{"formula": "free pair of neutral aluminum and silicon atoms", "case": "lowest electronic state identified", "xc": "scalar-relativistic r²SCAN", "highest occupied orbital energy (0.125 Å apart) [eV]": -1.81, "highest occupied orbital energy (0.15 Å apart) [eV]": -3.92, "highest occupied orbital energy (0.2 Å apart) [eV]": -4.61, "highest occupied orbital energy (0.25 Å apart) [eV]": -5.25, "highest occupied orbital energy (0.3 Å apart) [eV]": -5.79, "highest occupied orbital energy (0.35 Å apart) [eV]": -5.16}
{"formula": "free pair of neutral yttrium and rhenium atoms", "case": "lowest electronic state identified", "xc": "scalar-relativistic r²SCAN", "highest occupied orbital energy (1.4 Å apart) [eV]": -3.86, "highest occupied orbital energy (1.5 Å apart) [eV]": -3.32, "highest occupied orbital energy (1.6 Å apart) [eV]": -2.95, "highest occupied orbital energy (1.8 Å apart) [eV]": -3.59, "highest occupied orbital energy (2 Å apart) [eV]": -3.50, "highest occupied orbital energy (2.2 Å apart) [eV]": -3.27}